First-principles data

crystal & system & functional & remark & Cu Bader charge (ground state) [e] & net Bader charge of the core-ionized copper atom, core-hole charge included [e] & spread of the Cu 2p3/2 initial-state shifts across like atoms (highest minus lowest) [eV] \\
\hline
clean Cu(100) surface & surface Cu atom (bonded to 8 Cu, and to C of the adsorbate; 0.1 Å above the adsorbate-free surface's top heavy atom; one of 3 alike) beside the adsorbed product of the step CoCp(CO)2 → Co(C5H5)(CO)* + CO*, θ = 0.99 nm⁻² & r2SCAN on r2SCAN+rVV10 geometries & the product may have lower forms & 0.11 & 0.56 & 0.50 \\